| Compound | Space group | Case | Method | Remark | Transverse Lorentz-force magnetoresistance Δρ/ρ (mean over three axes, B × MFP = 100 T nm) [%] | Transverse Lorentz-force magnetoresistance Δρ/ρ (mean over three axes, B × MFP = 1000 T nm) [%] | Orbital LMR at B × MFP = 100 T nm (mean of three axes) [%] | Orbital LMR at B × MFP = 1000 T nm (mean of three axes) [%] |
|---|---|---|---|---|---|---|---|---|
| ScBe5 | P6/mmm | r2SCAN structure | LAK + Boltzmann transport with a constant mean free path | not checked against measurements | 1.5 | 34 | 0.63 | 14 |
| cubic CaPtSi | P2₁3 | r2SCAN structure | r²SCAN + SOC + Boltzmann transport with a constant mean free path | not checked against measurements | 1.0 | 40 | 0.36 | 5.7 |
| Nb₂CAs MAX phase | - | r2SCAN structure | r²SCAN + SOC + Boltzmann transport with a constant mean free path | not checked against measurements | 1.3 | 37 | 0.42 | 12 |
| MgZn2-type ZrRu₂ | - | r2SCAN structure | r²SCAN + SOC + Boltzmann transport with a constant mean free path | not checked against measurements | 3.0 | 68 | 1.4 | 20 |